HSE06 predicts that Cu_i in Si-I (charge 0, spin 1/2, about Td symmetry, nucleus: Si with 4 Si at 2.36 to 2.39 Å and 1 Cu at 2.42 Å, 2.42 Å from the atom with the most spin, mean of 4 alike) (remark: probably depends on the cell's size) has a ∫(ρ↑ − ρ↓) dV over the atom's Voronoi cell of 0.016 electrons, a s contribution to the site's PAW-sphere spin magnetisation of 0.003 electrons, a p-projected spin magnetization within the atom's PAW sphere of -0.001 electrons and an integrated d spin density inside the atomic PAW sphere of 0.004 electrons.
r2SCAN predicts that a Zn atom (bonded to 4 O; 2.30 Å from the defect) at an O vacancy holding two H (charge +2; as one H on metal and a hydroxyl; the missing O was bonded to 2 In and 2 Zn; nearest metals In at 2.1 Å, Zn at 2.1 Å, Zn at 2.4 Å, In at 2.8 Å and Zn at 3.0 Å) in amorphous In-Zn oxide (In:Zn = 1:2) (remark: such values missed their lab check; a learned potential made the glass) has a ⁶⁷Zn C_Q of -26.4 MHz and an electric field gradient asymmetry parameter of 0.39.
rev-vdW-DF2 gives an ordered monolayer of the alkyne C12H5F17 (R-C≡CH → RCC* + ½ H2, R = 1H,1H,2H,2H-perfluorodecyl) on clean Pt(111) single-crystal surface (Γ = 2.5 molecules nm⁻², 1/cell) (remark: this kind of calculation missed its lab check; such tilts were far too large) a tail tilt angle θ from the surface normal of 54 deg.
optB88-vdW on rev-vdW-DF2 geometries predicts that an ordered monolayer of the carboxylic acid C9H18O2 (R-COOH → RCOO* + ½ H2, R = octyl) on bare WC(0001), ending in W (Γ = 4.55 molecules nm⁻², 1/cell) (remark: this kind of calculation missed its lab check; such changes were mostly too negative; noisy by about 0.05 eV; a carboxylate has bent over, and binds through its carbon too) has a Φ_coated − Φ_uncoated of -0.53 eV.
DD-r²SCAN + one-dimensional multiphonon theory with HSE06 coupling predicts that Ba_Zr in baddeleyite (ZrO2) (spin state with total moment 1 μB for defect charge +1 and 0 μB for defect charge 0) (remark: the same atoms are lower as another defect; the host also self-traps holes; from an extrapolated curve; near or past the s-wave limit, so it only shows fast capture; such values missed their lab check badly, and real capture can be far faster) has a direct MPE hole capture cross section at 300 K (initial charge 0) of 5.8e-14 cm².
HSE06 predicts that B on Si's site next to P on Si's site in Si2N2O in Cmc21 (charge +1, spin 1/2, about C1 symmetry, nucleus: Si with 1 O at 1.61 Å and 3 N at 1.70 to 1.82 Å, 1.82 Å from the atom with the most spin) (remark: not fully relaxed; the isotropic part lacks core polarization) has an eigenvalue of A(²⁹Si) closest to zero of 23.9 MHz, an intermediate-magnitude principal value of the ²⁹Si hyperfine tensor of 24.3 MHz and a largest-magnitude principal component of A(²⁹Si) of 25.1 MHz.
rev-vdW-DF2 predicts that outward O diffusion at CoSi2(110) (Co/Si termination) (O overlayer of areal density 9.9 nm⁻² (8 atoms per cell), most weakly held atom rising from its optimal site 2.15 to 4.3 Å beneath the surface to its optimal site no more than 2.15 Å beneath it, remainder left adsorbed) (remark: not checked against measurements) has an energy barrier for the entire pathway, neglecting zero-point vibrational energy of 0.62 eV, a ZPE-corrected barrier minus uncorrected barrier of -0.03 eV and a pre-exponential factor at 300 °C of 6.6e+12 s⁻¹.
PBEsol at r²SCAN's lattice predicts that the Na_Mg-B_Mg complex in rock-salt MgO (charge -1, Cs symmetry, local vibrational mode: the highest of 3) (remark: its lab check passed, but had no case like this) has a mode frequency (harmonic) of 833 1/cm.
optB88-vdW on rev-vdW-DF2 geometries gives an ordered monolayer of the alkene C6H12 (C-H* + R-CH=CH2 → C-CH2CH2R*, R = butyl) on H-passivated diamond(111) surface, with every outermost C atom capped by one H (Γ = 4.56 molecules nm⁻², 1/cell) (remark: not checked against measurements) an energy change per molecule on reaction of the gas with the uncoated surface (negative if energy is released) of -0.77 eV.
TASK on r²SCAN geometries gives Zn2SnO4 (P4122) with 12.5% of the Sn sites occupied by Mo (1.5×10²¹ cm⁻³) (periodically doped with neutral impurities, r2SCAN cell parameters from before doping, excluding SOC) (remark: not checked against measurements; one dopant per cell can't show mixed charge states) a free-carrier-to-dopant ratio n_free/N_dop (carriers in host bands) of 0.00.
ωB97M-V//ωB97X-D3(BJ) predicts that the gas-phase dissociation CoCp(CO)(thf)⁻ (in loosely held pieces) → CoCp(CO)⁻ + THF (thf: tetrahydrofuran) (remark: not checked against measurements; spin-contaminated) has a fragmentation energy at 0 K of 0.36 eV.
r2SCAN gives interstitial H near the interfaces of the Si(001)/SiO2/ZrO2 stack (0.7 Å into the amorphous SiO2 from interface 2, the first interface of SiO2 with ZrO2, bonded to 1 O at charge +1, bonded to 1 Si at charge -1, Fermi level at the VBM of Si, against H2 molecules) (remark: one site in one model; includes a wider rearrangement of the stack; its depth differs with its charge; not checked against measurements) a ΔHf (q = -1) of 0.01 eV.
r2SCAN predicts that the V_O-Ca_Ga complex in β-Ga2O3 in C2/m (O site: 3-fold Ga coordination, mean distance 1.91 Å, Ga site: 6-fold O coordination, mean distance 2.00 Å, net moment 0 μB (q = +1) and 1 μB (q = 0)) (remark: one charge is never the lowest (negative U); this method missed its lab check) has a (1+/0) donor level above the valence band of 2.55 eV and a (1+/0) donor level below the conduction band of 0.47 eV.
r2SCAN gives N replacing O near the interface of an amorphous Al2O3 layer on amorphous InGaZn4O7 (interface 1, depth 2.2 Å into a-InGaZn4O7, 4 zinc neighbors) (remark: one site in one model; shallow levels aren't counted; includes a wider rearrangement of the stack; a more oxidized form may be more stable) a stable charge state at the a-InGaZn4O7 VBM of 5 e and a q at EF = E_CBM of amorphous InGaZn4O7 of -1 e.
r²SCAN+rVV10 on r²SCAN geometries predicts that an interstitial Ni atom in Si-rich hydrogenated amorphous silicon nitride (a-SiN:H) containing 13 at.% H (net charge 0, mean of the cells) (remark: not checked against measurements; the glass is a bond-switching model) has an Em (10 Å, from lowest-energy site) of 2.14 eV.
r2SCAN predicts that Zn_Ta in Ta5N6 (tantalum nitride) in P63/mcm (energetically preferred site among the inequivalent ones) (remark: not checked against measurements; the ideal crystal is unstable in this method) has a dissolution energy of Zn with elemental bulk Zn and Ta as reference states of 1.13 eV.
RPBE on rescaled rev-vdW-DF2 geometries gives an interstitial H atom beneath the Mo(111) surface (most stable subsurface site at depths of 2.15 to 4.3 Å, 1.9 H per nm²) an absorption energy per H atom with respect to H2 gas (negative when exothermic) of 0.59 eV.
RPBE//rev-vdW-DF2 predicts that O atom transfer from adsorbed CH2C(O)CHCC to the Al-terminated NiAl(100) surface, leaving CH2CCHCC* (remark: not checked against measurements) has a reaction energy at infinite separation of the adsorbed species of -0.23 eV.
ωB97M-V//ωB97X-D3(BJ) predicts that an intermediate complex in the gas-phase insertion reaction of TiI4 with GeH2 forming Ti(GeH2I)I3 (singlet state, old and new bonds both present) (remark: not checked against measurements) has an enthalpy at 298 K with respect to the infinitely separated reactants of -125.6 kJ/mol.
rev-vdW-DF2 with spin-orbit coupling gives an antiparallel bilayer of H-WTe2 on PtS2 in AbC AcA stacking (bottom-up stacking notation, uppercase anions, strained into a commensurate 1×1 cell) (remark: not checked against measurements) a VB edge position at K relative to E_vac on the upper side of -4.647 eV, a layer-projected weight of the valence band maximum (VBM) on layer 1 from the bottom of 0.00 %, a layer-projected weight of the valence band maximum (VBM) on layer 2 from the bottom of 100 %, an E_CBM − E_vac(top) at 0.50 of the way from Γ to M of -4.219 eV, a wavefunction weight on layer 1 from the bottom at the conduction band edge Ec of 86 % and a wavefunction weight on layer 2 from the bottom at the conduction band edge Ec of 14 %.
PW6B95-D3(BJ) on a saddle from the learned potential OrbMol-v2 predicts that the gas-phase ligand exchange Co(CH2CHCH2)(CO)3 + BCl3 → CoCl(CO)3 + BCl2CH2CHCH2 (remark: not checked against measurements; DFT didn't confirm this saddle) has an E(TS) − E(separated reactants), triplet path of 84.6 kJ/mol.
r²SCAN with half a core hole gives an O atom (neighbours Zn at 2.11 Å (which has 5 O), In at 2.14 Å (6 O), In at 2.16 Å (5 O), In at 2.23 Å (6 O)) in amorphous In-Zn oxide (In:Zn = 5:1) (defect-free, quenched sample 6, 1 eV broadening, energy scale calibrated to ZnO's measured peak) (remark: not checked against measurements; a learned potential made the glass) an O K-edge absorption cross section at the 1st of 3 peaks of 1.22 Mb, an oxygen K-edge photoabsorption cross section at peak 2 of 3 of 0.91 Mb and an O K-edge XAS peak height (absolute cross section, 3rd of 3 peaks) of 0.51 Mb.
r²SCAN+rVV10//rev-vdW-DF2 gives the reaction SiH2I2* → SiHI2* + H* on Si-terminated TaSi2(10-12) precovered with 9.2 Cl per nm² (1.53 nm² cell) (remark: the same calculation in rev-vdW-DF2 missed its lab check on clean surfaces' barriers; the layer has a lower arrangement that the search missed; the surface itself rearranges; counts from the reactant's rearranged layer; the top may be too high, as its layer is in a higher form than the reactant's; may include a further rebuilding of the surface; the layer is metastable; it binds differently on the clean surface; the clean surface's value is doubtful) a ΔETS relative to the clean surface (gas-phase reference for both) of 3.10 eV.
RPBE//r²SCAN+rVV10 gives the reaction Cr* + F* + HCl(g) → CrCl* + HF(g) at a top Cr atom (originally bonded to 5 F) on CrF3(01-12) at its fivefold site (1.27 nm² cell) (remark: not checked against measurements; a state may be metastable) a ΔE_rxn for the ligand-uptake step of 0.10 eV.